Hf2P2S in No. 164 by DFT (PBEsol) → volume 18 A^3/atom
SnSi7C8 in No. 156 by GFN1-xTB (tight binding) → volume 12 A^3/atom
Hf4Fe6CoGe6 in No. 229 by DFT (PBE) → volume 14 A^3/atom
Bi4PO4Cl in C2/m, -2% biaxial strain in the (001) plane by MACE-MPA-0 (machine-learned potential) → volume 20 A^3/atom
TaRuN2 in No. 174 by PET-OMat-S (machine-learned potential) → volume 11 A^3/atom
WS3 in No. 221 by PBE+D3(BJ) → volume 25 A^3/atom
Li2CrOF4 in No. 63 by PBE+U → volume 12 A^3/atom
Ga3PAsSb in Imm2, +1.2% uniaxial strain along [001] by PET-MAD-S 1.6 (machine-learned potential) → volume 24 A^3/atom
InAl in No. 65 by DFT (PBE) → volume 22 A^3/atom
AuInSSe in No. 160, at 2 GPa by DFT (PBE) → volume 21 A^3/atom
Nb5C2Ge2Sn in R3m by PET-MAD-S 1.6 (machine-learned potential) → volume 18 A^3/atom
AgIn2Sn2 in No. 139, +2% uniaxial strain along [110] by DFT-LDA → volume 23 A^3/atom